dried amorphous SiO$_{2}$ with 1.4 × 10¹⁴ free OH/cm² and strained, exposed surface Si, reaction Hf(NMe2)4 → HfC4H12N2* + C2H6N* + C2H6N* (Hf(NMe2)4 = tetrakis(dimethylamido)hafnium) at a full inhibitor layer of butanethiol (bound by BuSH → C4H9S* + H*; 0.7 per nm²), 1.45 nm² cell by r2SCAN+rVV10 (remark: not checked against measurements; one patch of a glass that a learned potential made; the slab has a lower form) -> reaction energy (from the separated reactants to the adsorbed products) -2.04 eV
free-standing (100) slab of monoclinic (P21/c) Hf$_{0.5}$Zr$_{0.5}$O$_{2}$ with 6 cation layers, Hf and Zr in alternate planes, with 4 H2O taken up on each face per 27 Å² cell by r2SCAN+rVV10 (remark: not checked against measurements; some molecules are loosely bound and turn easily; sensitive to the arrangement of H) -> mean Bader charge of H2O bound to no cations (at the face with the higher vacuum level) 0.00 e
TiO$_{2}$:Al,F (rutile, 1 Al_Ti + 1 F_O in 16 f.u.), lowest arrangement found, stress-free, space group Cm, the ideal rutile cell's axes a ≤ b by DFT-LDA (remark: the same calculation in PBEsol on the r2SCAN+rVV10 structure missed its lab check) -> optical permittivity along a 6.84, optical permittivity along b 6.84, optical permittivity along c 8.21
CF$_{3}$ on hydroxylated α-Al$_{2}$O$_{3}$(0001) with 15.3 bridging OH per nm², coverage 0.73 per nm², intact by r2SCAN+rVV10 -> deformation energy of the surface 0.02 eV, deformation energy of the adsorbate 0.01 eV, interaction energy of the deformed adsorbate and surface -0.35 eV, nonlocal dispersion term of the adsorption energy -0.16 eV, zero-point energy change on adsorption 0.01 eV, highest harmonic wavenumber of the adsorbate 1204 cm-1
β-trisilicon tetranitride in P6$_{3}$/m, O substitutional on N (ON), 2c (on the threefold axis) N site, charge -1, no free-carrier scattering, 1e20 defects/cm³, averaged over directions by r2SCAN + T-matrix and Boltzmann transport (remark: this method missed its lab check on dopants that give free carriers; the defect's scattering is probably a little low; this method makes the pure crystal's conductivity far too high) -> lattice thermal conductivity at 200 K 173 W/(m K), lattice thermal conductivity at 400 K 85.4 W/(m K), lattice thermal conductivity at 600 K 58.2 W/(m K)
N-doped monoclinic Hf$_{0.5}$Zr$_{0.5}$O$_{2}$ (P21/c) with N on 3.12% of anion sites and charge-compensating vacancies on 1.56% of O sites, clamped to the polar phase's (001) plane at 0% biaxial strain, in its own lowest orientation, one quasi-random Hf16Zr16O61N2 cell by HSE06 on r2SCAN+rVV10 geometries (remark: not checked against measurements) -> calculated band gap (counting any defect levels) 4.95 eV
gas-phase reaction e + Zn(OH) → Zn⁺ + OH + 2e by B2GP-PLYP-D3(BJ)//ωB97X-D3(BJ) (remark: not checked against measurements) -> thermochemical threshold energy at 0 K 11.09 eV
clean GaAs(110), reaction Si (adatom) + Ga (top layer) → Si (top layer) + Ga (adatom) (incorporation of an adatom), 1.35 nm² cell by r2SCAN+rVV10 -> Bader charge of the Si atom (as an adatom) 0.18 e, Bader charge of the Si atom (in the top layer) 0.69 e